Computed values

TASK run on near-interfacial O_i defect in an a-SiO2/a-InGaZnO4 stack, z = 3.0 Å into a-InGaZnO4 (z = 0 at interface 2), bonding neighbors: q = +1, 1 In + 1 O, and q = -2, 3 In (remark: one site in one model; includes a wider rearrangement of the stack; not converged with the cell's size; its depth differs with its charge; the same calculation in HSE06 missed its lab check) finished: ε(0/-2) − E_VBM, a-InGaZnO4 = 1.36 eV